Computed values

Ti<sub>6</sub>NbZn in P4/mmm; r2SCAN meta-GGA; lightness in the CIE L*a*b* color space 78; a* (CIELAB colour) 2; b* 4; C* (CIELAB color) 4
NaAmS<sub>2</sub> in R-3m; r2SCAN meta-GGA; lightness in the CIE L*a*b* color space 56; a* (CIELAB colour) -5; b* 4; C* (CIELAB color) 7
NbIr<sub>2</sub>Cu in I4/mmm; r2SCAN meta-GGA; lightness in the CIE L*a*b* color space 78; a* (CIELAB colour) 0.00; b* -3; C* (CIELAB color) 3
La<sub>2</sub>NiSn<sub>2</sub> in C2/m; r2SCAN meta-GGA; lightness in the CIE L*a*b* color space 72; a* (CIELAB colour) 1; b* 0.00; C* (CIELAB color) 1
YZn2Al3 in C2/m; r2SCAN meta-GGA; lightness in the CIE L*a*b* color space 85; a* (CIELAB colour) 0.00; b* -2; C* (CIELAB color) 2
ZrTiAuN in Cmcm; r2SCAN meta-GGA; lightness in the CIE L*a*b* color space 76; a* (CIELAB colour) 3; b* -1; C* (CIELAB color) 3
La2Pd5Sn in I4mm; r2SCAN meta-GGA; lightness in the CIE L*a*b* color space 75; a* (CIELAB colour) 0.00; b* 5; C* (CIELAB color) 5
Mg5In5Ga2 in C2/m; r2SCAN meta-GGA; lightness in the CIE L*a*b* color space 94; a* (CIELAB colour) 0.00; b* 0.00; C* (CIELAB color) 0.00
HfZr2Rh in P4/mmm; r2SCAN meta-GGA; lightness in the CIE L*a*b* color space 82; a* (CIELAB colour) -3; b* 9; C* (CIELAB color) 10
Ca<sub>2</sub>ZnAl<sub>6</sub> in C2/m; r2SCAN meta-GGA; lightness in the CIE L*a*b* color space 86; a* (CIELAB colour) 1; b* 0.00; C* (CIELAB color) 1
CuGa in P6/mmm; r2SCAN meta-GGA; lightness in the CIE L*a*b* color space 86; a* (CIELAB colour) 0.00; b* -2; C* (CIELAB color) 2
Y<sub>3</sub>NiZn<sub>3</sub>Ge<sub>2</sub> in P-62m; r2SCAN meta-GGA; lightness in the CIE L*a*b* color space 77; a* (CIELAB colour) -2; b* 5; C* (CIELAB color) 5